Q: What does r2SCAN, initial state alone give for orthorhombic Cu9 Si1 in Cmmm, #65 (element: Cu)?
A: The mean initial-state Cu 2p3/2 core-level binding energy is 933.00 eV and the initial-state ΔE_B of Cu 2p3/2 (max − min over sites) is 0.61 eV.